First-principles data

## Ga2Al2B3P7 (R3m, rhombohedral)
PBEsol results
hole mass (harmonic mean over directions): 0.337 m_e

## L10 NiFe (P4/mmm, tetragonal), +1.5% strain applied along the [110] axis
CHGNet 0.3.0 (machine-learned potential) results
remark: without LO-TO splitting
highest zone-center phonon: 160 cm⁻¹

## ordered Cs0.5K1.5S (P-4m2, tetragonal), using the CsRb3S2 cell parameters
r2SCAN results
elastic Debye temperature: 151.4 K

## InAl5As3P3 (P3m1, trigonal), -2.25% strain applied along the [11-20] axis
HSE06 results
volume: 22 Å³ per atom

## α-Fe2O3 (R-3c), +2.25% shear strain between [11-20] and [0001]
MACE-MPA-0 (machine-learned potential) results
energy relative to the unstrained cell: 1.126 meV/atom
shear stress: 1.472 GPa

## Mo2NiPt (Pmm2, orthorhombic), at 4 gigapascals
r2SCAN+SOC results
volume: 14 Å³ per atom

## MnRhCoAl (F-43m, cubic)
SevenNet-0 (machine-learned potential) results
shear modulus (Hill average): 52.80 GPa
Young's modulus (Hill average): 145.8 GPa
elastic constant C11: 242.8 GPa
elastic constant C12: 185.7 GPa
elastic constant C44: 79.58 GPa
Poisson's ratio (Hill average): 0.381

## AgZnPS2O2 (C2, monoclinic)
WC results
electron effective mass: 0.31 electron masses

## C10H10FeN4O10 (P-1)
PBEsol+DMFT results
largest lasting moment of a d shell in the paramagnet: 3.859 μB
largest instantaneous moment of a d shell: 3.880 μB

## CsLiAgF6 (P-31c, trigonal)
SCAN results
remark: doubtful: the average over energy may be far from the value at the Fermi level itself, and can even change the other way
density of states within about 0.4 eV of the Fermi level: 0.603 states/eV per atom

## ordered Cd0.5Zn0.5GeO2 (Cmmm, orthorhombic)
SevenNet-0 (machine-learned potential) results
formation energy: -0.9 eV per atom

## ordered Mg0.25Zn0.75Pd (P4/mmm, tetragonal)
optB86b-vdW results
formation energy: -0.6 eV per atom